Computed values

According to Boltzmann equation in the hybrid HSE06, CaSc₂O₄ (space group Pnma, no. 62) has a wave-like tunneling fraction of κ_L at 300 K from the Boltzmann transport equation with HSE06 of 10.39 %, a κ_lat anisotropy (most conductive over least conductive direction) at T = 300 K in HSE06 of 2.37, a κ_L along the lowest-κ_L direction (HSE06, 300 K) of 4.61 W m⁻¹ K⁻¹, a mean relative phonon linewidth at 300 K (HSE06) of 1.9 % and a HSE06-BTE ⟨κ_l⟩ at 300 K of 6.76 W m⁻¹ K⁻¹. According to Boltzmann equation in the hybrid HSE06, Cu₂ZnSnTe₂Se₂ (space group C2, no. 5) has a wave-like tunneling fraction of κ_L at 300 K from the Boltzmann transport equation with HSE06 of 1.90 %, a κ_lat anisotropy (most conductive over least conductive direction) at T = 300 K in HSE06 of 1.14, a κ_L along the lowest-κ_L direction (HSE06, 300 K) of 4.91 W m⁻¹ K⁻¹, a mean relative phonon linewidth at 300 K (HSE06) of 2.1 % and a HSE06-BTE ⟨κ_l⟩ at 300 K of 5.35 W m⁻¹ K⁻¹. According to Boltzmann equation in the hybrid HSE06, CdGa₄Sb₄Se (space group R3m, no. 160) has a wave-like tunneling fraction of κ_L at 300 K from the Boltzmann transport equation with HSE06 of 0.75 %, a HSE06 Boltzmann-transport lattice thermal conductivity anisotropy (highest/lowest direction) at 300 K of 1.61, a κ_L along the lowest-κ_L direction (HSE06, 300 K) of 8.12 W m⁻¹ K⁻¹, a phonon ⟨Γ/ω⟩ at 300 K (HSE06, BTE) of 0.80 % and a HSE06-BTE ⟨κ_l⟩ at 300 K of 11.43 W m⁻¹ K⁻¹. At the Boltzmann equation in the hybrid HSE06 level, ScGa(BO3)2 (space group R-3) shows a wave-like tunneling fraction of κ_L at 300 K from the Boltzmann transport equation with HSE06 of 3.00 %, a HSE06 Boltzmann-transport lattice thermal conductivity anisotropy (highest/lowest direction) at 300 K of 1.19, a HSE06-BTE phonon thermal conductivity at 300 K, minimised over all directions of 12.24 W m⁻¹ K⁻¹, a phonon ⟨Γ/ω⟩ at 300 K (HSE06, BTE) of 1.20 % and an orientation-averaged phonon thermal conductivity at 300 K calculated with the HSE06 hybrid functional of 13.8 W m⁻¹ K⁻¹. According to Boltzmann equation in the hybrid HSE06, CrTiSbO6 (space group P42nm) has a wave-like tunneling fraction of κ_L at 300 K from the Boltzmann transport equation with HSE06 of 2.35 % and a phonon ⟨Γ/ω⟩ at 300 K (HSE06, BTE) of 1.10 %. According to Boltzmann equation in the hybrid HSE06, pseudobrookite-type Al₂TiO₅ has a wave-like tunneling fraction of κ_L at 300 K from the Boltzmann transport equation with HSE06 of 7.73 %, a HSE06 Boltzmann-transport lattice thermal conductivity anisotropy (highest/lowest direction) at 300 K of 1.17, a HSE06-BTE phonon thermal conductivity at 300 K, minimised over all directions of 10.72 W m⁻¹ K⁻¹, a phonon ⟨Γ/ω⟩ at 300 K (HSE06, BTE) of 2.79 %, a HSE06-BTE ⟨κ_l⟩ at 300 K of 11.38 W m⁻¹ K⁻¹ and a directionally averaged HSE06 κ_L at 300 K with 20 nm grains of 4.41 W m⁻¹ K⁻¹. As measured, it has a thermal conductivity of 2 W/(m K) (orthorhombic, ceramic, 293 K). According to Boltzmann equation in the hybrid HSE06, B₂O₃-II has a wave-like tunneling fraction of κ_L at 300 K from the Boltzmann transport equation with HSE06 of 0.30 %, a HSE06 Boltzmann-transport lattice thermal conductivity anisotropy (highest/lowest direction) at 300 K of 1.15, a HSE06-BTE phonon thermal conductivity at 300 K, minimised over all directions of 111.51 W m⁻¹ K⁻¹, a phonon ⟨Γ/ω⟩ at 300 K (HSE06, BTE) of 0.32 %, a HSE06-BTE ⟨κ_l⟩ at 300 K of 122.34 W m⁻¹ K⁻¹ and a directionally averaged HSE06 κ_L at 300 K with 20 nm grains of 21.51 W m⁻¹ K⁻¹. In experiments on B2O3 (amorphous), the thermal conductivity is 0.58 W/(m K) (300 K). At the Boltzmann equation in the hybrid HSE06 level, Y2GaP (space group Cmcm) shows a wave-like tunneling fraction of κ_L at 300 K from the Boltzmann transport equation with HSE06 of 1.00 % and a mean relative phonon linewidth at 300 K (HSE06) of 0.7 %. According to Boltzmann equation in the hybrid HSE06, wurtzite GaN (space group P63mc) has a wave-like tunneling fraction of κ_L at 300 K from the Boltzmann transport equation with HSE06 of 0.03 %, a HSE06 Boltzmann-transport lattice thermal conductivity anisotropy (highest/lowest direction) at 300 K of 1.02, a HSE06-BTE phonon thermal conductivity at 300 K, minimised over all directions of 231.88 W m⁻¹ K⁻¹, a phonon ⟨Γ/ω⟩ at 300 K (HSE06, BTE) of 0.18 % and an orientation-averaged phonon thermal conductivity at 300 K calculated with the HSE06 hybrid functional of 235.3 W m⁻¹ K⁻¹. Experiment gives GaN (P63mc) a thermal conductivity of 2 W/(cm K) (wurtzite). At the Boltzmann equation in the hybrid HSE06 level, Mg2ScSbO6 (space group R3) shows a wave-like tunneling fraction of κ_L at 300 K from the Boltzmann transport equation with HSE06 of 3.00 %, a HSE06 Boltzmann-transport lattice thermal conductivity anisotropy (highest/lowest direction) at 300 K of 1.01, a HSE06-BTE phonon thermal conductivity at 300 K, minimised over all directions of 11.43 W m⁻¹ K⁻¹, a phonon ⟨Γ/ω⟩ at 300 K (HSE06, BTE) of 1.20 % and an orientation-averaged phonon thermal conductivity at 300 K calculated with the HSE06 hybrid functional of 11.5 W m⁻¹ K⁻¹. At the Boltzmann equation in the hybrid HSE06 level, marcasite-type RuP₂ (space group Pnnm, no. 58) shows a wave-like tunneling fraction of κ_L at 300 K from the Boltzmann transport equation with HSE06 of 0.15 %, a HSE06 Boltzmann-transport lattice thermal conductivity anisotropy (highest/lowest direction) at 300 K of 1.16, a HSE06-BTE phonon thermal conductivity at 300 K, minimised over all directions of 49.79 W m⁻¹ K⁻¹, a phonon ⟨Γ/ω⟩ at 300 K (HSE06, BTE) of 0.31 % and an orientation-averaged phonon thermal conductivity at 300 K calculated with the HSE06 hybrid functional of 53.5 W m⁻¹ K⁻¹. According to Boltzmann equation in the hybrid HSE06, baddeleyite-type NbON has a wave-like tunneling fraction of κ_L at 300 K from the Boltzmann transport equation with HSE06 of 1.85 %, a HSE06 Boltzmann-transport lattice thermal conductivity anisotropy (highest/lowest direction) at 300 K of 1.07, a HSE06-BTE phonon thermal conductivity at 300 K, minimised over all directions of 19.75 W m⁻¹ K⁻¹, a phonon ⟨Γ/ω⟩ at 300 K (HSE06, BTE) of 0.99 % and an orientation-averaged phonon thermal conductivity at 300 K calculated with the HSE06 hybrid functional of 20.57 W m⁻¹ K⁻¹. At the Boltzmann equation in the hybrid HSE06 level, Nd₂MgSnO₆ (space group P2₁/c, no. 14) shows a wave-like tunneling fraction of κ_L at 300 K from the Boltzmann transport equation with HSE06 of 7.98 %, a HSE06 Boltzmann-transport lattice thermal conductivity anisotropy (highest/lowest direction) at 300 K of 1.16, a κ_L along the lowest-κ_L direction (HSE06, 300 K) of 4.41 W m⁻¹ K⁻¹, a phonon ⟨Γ/ω⟩ at 300 K (HSE06, BTE) of 2.43 % and a HSE06-BTE ⟨κ_l⟩ at 300 K of 4.77 W m⁻¹ K⁻¹. According to Boltzmann equation in the hybrid HSE06, Mg₃NiO₄ (space group Pm3̄m, no. 221) has a wave-like tunneling fraction of κ_L at 300 K from the Boltzmann transport equation with HSE06 of 2.00 % and a mean relative phonon linewidth at 300 K (HSE06) of 0.9 %. At the Boltzmann equation in the hybrid HSE06 level, PbCd2O4 (space group Imma) shows a wave-like tunneling fraction of κ_L at 300 K from the Boltzmann transport equation with HSE06 of 3.00 %, a HSE06 Boltzmann-transport lattice thermal conductivity anisotropy (highest/lowest direction) at 300 K of 1.25, a HSE06-BTE phonon thermal conductivity at 300 K, minimised over all directions of 8.51 W m⁻¹ K⁻¹, a phonon ⟨Γ/ω⟩ at 300 K (HSE06, BTE) of 2.30 %, a HSE06-BTE ⟨κ_l⟩ at 300 K of 9.43 W m⁻¹ K⁻¹ and a directionally averaged HSE06 κ_L at 300 K with 20 nm grains of 2.58 W m⁻¹ K⁻¹. According to Boltzmann equation in the hybrid HSE06, Ba₄Bi₂O (space group I4mm, no. 107) has a wave-like tunneling fraction of κ_L at 300 K from the Boltzmann transport equation with HSE06 of 9.28 %, a κ_lat anisotropy (most conductive over least conductive direction) at T = 300 K in HSE06 of 2.15, a κ_L along the lowest-κ_L direction (HSE06, 300 K) of 0.68 W m⁻¹ K⁻¹, a mean relative phonon linewidth at 300 K (HSE06) of 3.9 % and a HSE06-BTE ⟨κ_l⟩ at 300 K of 1.20 W m⁻¹ K⁻¹. At the Boltzmann equation in the hybrid HSE06 level, InGeO3 (space group P-31m) shows a wave-like tunneling fraction of κ_L at 300 K from the Boltzmann transport equation with HSE06 of 1.14 %, a HSE06 Boltzmann-transport lattice thermal conductivity anisotropy (highest/lowest direction) at 300 K of 1.29, a HSE06-BTE phonon thermal conductivity at 300 K, minimised over all directions of 17.05 W m⁻¹ K⁻¹, a phonon ⟨Γ/ω⟩ at 300 K (HSE06, BTE) of 1.19 % and an orientation-averaged phonon thermal conductivity at 300 K calculated with the HSE06 hybrid functional of 20.4 W m⁻¹ K⁻¹. At the Boltzmann equation in the hybrid HSE06 level, La₂ZrO₅ (space group Pnma, no. 62) shows a wave-like tunneling fraction of κ_L at 300 K from the Boltzmann transport equation with HSE06 of 16.89 %, a HSE06 Boltzmann-transport lattice thermal conductivity anisotropy (highest/lowest direction) at 300 K of 1.32, a HSE06-BTE phonon thermal conductivity at 300 K, minimised over all directions of 3.09 W m⁻¹ K⁻¹, a phonon ⟨Γ/ω⟩ at 300 K (HSE06, BTE) of 3.01 % and an orientation-averaged phonon thermal conductivity at 300 K calculated with the HSE06 hybrid functional of 3.46 W m⁻¹ K⁻¹. According to Boltzmann equation in the hybrid HSE06, Li2BaGeTe4 (space group I-42m) has a wave-like tunneling fraction of κ_L at 300 K from the Boltzmann transport equation with HSE06 of 5.16 %, a HSE06 Boltzmann-transport lattice thermal conductivity anisotropy (highest/lowest direction) at 300 K of 1.37, a HSE06-BTE phonon thermal conductivity at 300 K, minimised over all directions of 1.23 W m⁻¹ K⁻¹, a phonon ⟨Γ/ω⟩ at 300 K (HSE06, BTE) of 2.88 % and an orientation-averaged phonon thermal conductivity at 300 K calculated with the HSE06 hybrid functional of 1.53 W m⁻¹ K⁻¹. According to Boltzmann equation in the hybrid HSE06, SrCaMnO4 (space group I4mm) has a wave-like tunneling fraction of κ_L at 300 K from the Boltzmann transport equation with HSE06 of 9.17 % and a phonon ⟨Γ/ω⟩ at 300 K (HSE06, BTE) of 3.96 %. According to Boltzmann equation in the hybrid HSE06, hexagonal MoSi₂ has a wave-like tunneling fraction of κ_L at 300 K from the Boltzmann transport equation with HSE06 of 1.37 %, a HSE06 Boltzmann-transport lattice thermal conductivity anisotropy (highest/lowest direction) at 300 K of 1.56, a HSE06-BTE phonon thermal conductivity at 300 K, minimised over all directions of 16.30 W m⁻¹ K⁻¹, a phonon ⟨Γ/ω⟩ at 300 K (HSE06, BTE) of 0.45 % and an orientation-averaged phonon thermal conductivity at 300 K calculated with the HSE06 hybrid functional of 19.34 W m⁻¹ K⁻¹. As measured, MoSi2 (C11b, I4/mmm) has a thermal conductivity of 58.9 W/(m K). At the Boltzmann equation in the hybrid HSE06 level, MnV2O5 (space group Cmcm) shows a wave-like tunneling fraction of κ_L at 300 K from the Boltzmann transport equation with HSE06 of 5.91 % and a mean relative phonon linewidth at 300 K (HSE06) of 2.5 %. According to Boltzmann equation in the hybrid HSE06, NiTeO₄ (space group P2₁/c, no. 14) has a wave-like tunneling fraction of κ_L at 300 K from the Boltzmann transport equation with HSE06 of 1.14 % and a phonon ⟨Γ/ω⟩ at 300 K (HSE06, BTE) of 0.92 %. According to Boltzmann equation in the hybrid HSE06, ZnGa₄As₄S (space group R3m, no. 160) has a wave-like tunneling fraction of κ_L at 300 K from the Boltzmann transport equation with HSE06 of 0.90 %, a HSE06 Boltzmann-transport lattice thermal conductivity anisotropy (highest/lowest direction) at 300 K of 1.32, a HSE06-BTE phonon thermal conductivity at 300 K, minimised over all directions of 16.81 W m⁻¹ K⁻¹, a phonon ⟨Γ/ω⟩ at 300 K (HSE06, BTE) of 1.06 %, a HSE06-BTE ⟨κ_l⟩ at 300 K of 20.34 W m⁻¹ K⁻¹ and a directionally averaged HSE06 κ_L at 300 K with 20 nm grains of 3.98 W m⁻¹ K⁻¹. At the Boltzmann equation in the hybrid HSE06 level, Ag2InGaS4 (space group I-4) shows a wave-like tunneling fraction of κ_L at 300 K from the Boltzmann transport equation with HSE06 of 7.00 %, a HSE06 Boltzmann-transport lattice thermal conductivity anisotropy (highest/lowest direction) at 300 K of 1.10, a HSE06-BTE phonon thermal conductivity at 300 K, minimised over all directions of 1.31 W m⁻¹ K⁻¹, a mean relative phonon linewidth at 300 K (HSE06) of 3.3 % and an orientation-averaged phonon thermal conductivity at 300 K calculated with the HSE06 hybrid functional of 1.4 W m⁻¹ K⁻¹. According to Boltzmann equation in the hybrid HSE06, Zn₄OTe₃ (space group P4̄3m, no. 215) has a wave-like tunneling fraction of κ_L at 300 K from the Boltzmann transport equation with HSE06 of 4.92 %, a HSE06 Boltzmann-transport lattice thermal conductivity anisotropy (highest/lowest direction) at 300 K of 1.00, a HSE06-BTE phonon thermal conductivity at 300 K, minimised over all directions of 3.03 W m⁻¹ K⁻¹, a phonon ⟨Γ/ω⟩ at 300 K (HSE06, BTE) of 2.66 %, a HSE06-BTE ⟨κ_l⟩ at 300 K of 3.03 W m⁻¹ K⁻¹ and a directionally averaged HSE06 κ_L at 300 K with 20 nm grains of 1.38 W m⁻¹ K⁻¹. At the Boltzmann equation in the hybrid HSE06 level, Ag₂ZrTe₃ (space group C2/m, no. 12) shows a wave-like tunneling fraction of κ_L at 300 K from the Boltzmann transport equation with HSE06 of 12.53 %, a HSE06 Boltzmann-transport lattice thermal conductivity anisotropy (highest/lowest direction) at 300 K of 1.93, a HSE06-BTE phonon thermal conductivity at 300 K, minimised over all directions of 0.59 W m⁻¹ K⁻¹, a phonon ⟨Γ/ω⟩ at 300 K (HSE06, BTE) of 5.12 % and an orientation-averaged phonon thermal conductivity at 300 K calculated with the HSE06 hybrid functional of 0.90 W m⁻¹ K⁻¹. At the Boltzmann equation in the hybrid HSE06 level, KPrTe₂ (space group R3̄m, no. 166) shows a wave-like tunneling fraction of κ_L at 300 K from the Boltzmann transport equation with HSE06 of 3.67 %, a HSE06 Boltzmann-transport lattice thermal conductivity anisotropy (highest/lowest direction) at 300 K of 2.21, a HSE06-BTE phonon thermal conductivity at 300 K, minimised over all directions of 1.23 W m⁻¹ K⁻¹, a phonon ⟨Γ/ω⟩ at 300 K (HSE06, BTE) of 1.78 % and an orientation-averaged phonon thermal conductivity at 300 K calculated with the HSE06 hybrid functional of 2.22 W m⁻¹ K⁻¹. At the Boltzmann equation in the hybrid HSE06 level, suanite (Mg₂B₂O₅) shows a wave-like tunneling fraction of κ_L at 300 K from the Boltzmann transport equation with HSE06 of 9.33 %, a HSE06 Boltzmann-transport lattice thermal conductivity anisotropy (highest/lowest direction) at 300 K of 1.51, a HSE06-BTE phonon thermal conductivity at 300 K, minimised over all directions of 5.89 W m⁻¹ K⁻¹, a phonon ⟨Γ/ω⟩ at 300 K (HSE06, BTE) of 1.45 % and an orientation-averaged phonon thermal conductivity at 300 K calculated with the HSE06 hybrid functional of 7.57 W m⁻¹ K⁻¹. At the Boltzmann equation in the hybrid HSE06 level, AgCdGaTe₃ (space group Cm, no. 8) shows a wave-like tunneling fraction of κ_L at 300 K from the Boltzmann transport equation with HSE06 of 2.80 %, a HSE06 Boltzmann-transport lattice thermal conductivity anisotropy (highest/lowest direction) at 300 K of 1.12, a HSE06-BTE phonon thermal conductivity at 300 K, minimised over all directions of 2.13 W m⁻¹ K⁻¹, a phonon ⟨Γ/ω⟩ at 300 K (HSE06, BTE) of 2.93 % and an orientation-averaged phonon thermal conductivity at 300 K calculated with the HSE06 hybrid functional of 2.25 W m⁻¹ K⁻¹. At the Boltzmann equation in the hybrid HSE06 level, ZrSi2O6 (space group C2/c) shows a wave-like tunneling fraction of κ_L at 300 K from the Boltzmann transport equation with HSE06 of 3.36 %, a HSE06 Boltzmann-transport lattice thermal conductivity anisotropy (highest/lowest direction) at 300 K of 1.59, a HSE06-BTE phonon thermal conductivity at 300 K, minimised over all directions of 8.15 W m⁻¹ K⁻¹, a mean relative phonon linewidth at 300 K (HSE06) of 1.2 % and an orientation-averaged phonon thermal conductivity at 300 K calculated with the HSE06 hybrid functional of 10.01 W m⁻¹ K⁻¹. According to Boltzmann equation in the hybrid HSE06, MgSnP₂ (space group I4̄2d, no. 122) has a wave-like tunneling fraction of κ_L at 300 K from the Boltzmann transport equation with HSE06 of 0.63 %, a κ_lat anisotropy (most conductive over least conductive direction) at T = 300 K in HSE06 of 1.17, a κ_L along the lowest-κ_L direction (HSE06, 300 K) of 19.2 W m⁻¹ K⁻¹, a mean relative phonon linewidth at 300 K (HSE06) of 0.7 % and a HSE06-BTE ⟨κ_l⟩ at 300 K of 20.28 W m⁻¹ K⁻¹.